First-principles data

Compound & Symmetry & Case & Functional & Density of electronic states g(E) within roughly 0.4 eV on either side of the Fermi level [states/eV per atom] \\
\hline
GaAlIn2N2As2 & Pmm2, No. 25 & superlattice with 1/1 periodicity & PBE+D3(BJ) & 0.243 \\
SnAlZr6 & Pm-3, No. 200 & - & DFT (LDA) & 1.254 \\
NbTaC & P3m1, No. 156 & - & revPBE & 0.374 \\
MoZrGe2Si2 & Amm2, No. 38 & - & DFT (r2SCAN) & 0.370 \\